Computed values

crystal	symmetry	case	theory	remark	result
SnBi2Se2Te2	I-4m2	-	DFT-r2SCAN	-	formation energy -0.20 eV atom⁻¹
ordered W0.75Mo0.25S2	Imm2	-1% biaxial strain in the (010) plane	SevenNet-0+D3(BJ) (machine-learned potential)	-	ΔE vs. the undeformed cell 3.151 meV per atom; direction-averaged in-plane stress σip (positive for tension) -2.996 GPa
ordered Ni3Si0.5Ge0.5	P4/mmm	+1% uniaxial strain along [100]	DFT-r2SCAN	-	c lattice constant 6.981 angstrom; calculated density 8.738 g/cm3; average nearest-neighbour interatomic distance 2.446 angstrom; shortest Si–X distance (X in the first shell) 2.433 angstrom; longest Si bond length in the first coordination shell 2.483 angstrom; average strain perpendicular to the loading direction -0.324 %
Ta2P3	C2/m	-	mBEEF	doubtful: it includes the strain energy of another functional's geometry	formation energy -0.50 eV atom⁻¹